DFT results

According to r2SCAN, Sr2N [R-3m, #166] has a r2SCAN square-wire resistivity ρ (w = 8 nm, T = 300 K, any SOC correction included) of 28.1 μΩ-cm, a Drude momentum relaxation time of electrons at 300 K in r2SCAN, with any spin-orbit coupling correction included of 85.1 fs, a ρph(77 K) from Ziman's formula (r2SCAN, with any SOC correction) of 1.15 μΩ-cm, a Drude plasma energy at the r2SCAN level, with any correction for the spin-orbit interaction of 2.61 eV, a r2SCAN phonon-limited temperature coefficient of resistivity α at 300 K with any correction for spin-orbit coupling of 0.385 % per K and an electrical resistivity anisotropy ratio (max/min) of 16.32. At the r2SCAN level, Pt2NaSe3 [P63mc, #186] shows a largest eigenvalue of κ_lat (r2SCAN, phonon BTE, T = 300 K) of 3.80 W m-1 K-1. According to r2SCAN, Pt2LaSi2 [P4/nmm, #129] has a G of 57 GPa and an elastic modulus of 151 GPa. At the Boltzmann equation in r²SCAN, with O's mass set to 70 level, ZrSr6O8 [Fm-3m, #225] (temperature: 300, mass of: O, mass: 70.0) shows an orientation-averaged phonon thermal conductivity at 300 K from the Boltzmann transport equation using r²SCAN and a modified mass for one element of 3.72 W m-1 K-1, a lattice thermal conductivity along the most conductive direction at 300 K (BTE, r2SCAN, atomic mass of one element changed) of 3.72 W m-1 K-1, a lattice thermal conductivity along the least conductive direction at 300 K (BTE, r2SCAN, one element's atomic mass modified) of 3.72 W m-1 K-1, a κL,max/κL,min at 300 K (r²SCAN, BTE, mass of one element modified) of 1.00, an isotopically pure average lattice thermal conductivity at 300 K (r2SCAN, BTE, one element's mass changed) of 3.73 W m-1 K-1 and a mean relative phonon linewidth at 300 K (BTE, r2SCAN, one element's mass changed) of 1.60 %. At the r²SCAN, harmonic level, Ti2ZnGe3 [Amm2] shows a lowest Γ-point optical phonon frequency (r2SCAN, negative if imaginary) of 89 cm⁻¹, a highest q = 0 phonon frequency from the analytic part of the r2SCAN dynamical matrix of 310 cm⁻¹, a lowest phonon frequency at cell-doubling wave vectors from r2SCAN (negative values denote imaginary modes) of 59 cm⁻¹, a largest imaginary phonon frequency (r2SCAN, given as negative, 0 if none) of 0 cm⁻¹, an upper limit of the r2SCAN phonon spectrum of 315 cm⁻¹ and an average phonon frequency (r2SCAN) of 181 cm⁻¹. At the r2SCAN level, Sn4Ag4Ho3 [Immm, #71] (remark: 4f moments left out) shows a net magnetization of 0.00 μB per atom. At the ensemble Monte Carlo (on r²SCAN's valleys corrected by HSE06) level, Cu2SiSe3 [Cc, #9] shows a mean electron velocity over the first 50 nm of travel (E = 100 kV/cm) of 2.15 10⁷ cm/s and a v_drift (electrons, F = 100 kV/cm) of 0.59 10⁷ cm/s. According to first-order quasi-harmonic phonons in HSE06 (with r²SCAN's k-mesh correction), chalcopyrite AlLiTe2 has a coefficient of linear thermal expansion αb along b at 300 K calculated with the HSE06 hybrid functional of 19.0 ppm/K, a thermal expansion coefficient along the c axis at 300 K (HSE06) of -4.1 ppm/K, a lowest eigenvalue of the HSE06 thermal expansion tensor αij at T = 300 K of -4.1 ppm/K and a highest linear CTE in any direction at 300 K from HSE06 of 19.0 ppm/K. According to r²SCAN, with independent particles, Tl5Hg2Te5 [C2/m] has an extinction coefficient κ of the film at a wavelength of 193 nm of 1.69, a refractive index n of the film at 193 nm of 0.95 and a thickness for OD 3 at 193 nm of 67 nm. At the r²SCANh level, Au(NO2)(NO3)4 [P21/c] shows an enthalpy of formation of -0.15 eV atom⁻¹. According to r2SCAN, Cu4MgNd [F-43m, #216] has a r2SCAN electron-phonon resistivity at 300 K in the lowest-resistivity direction, including any SOC correction of 20.00 μΩ-cm. At the r²SCAN+rVV10 level, TaTlSe3 [Pnma, #62] shows a bulk modulus K of 36 GPa.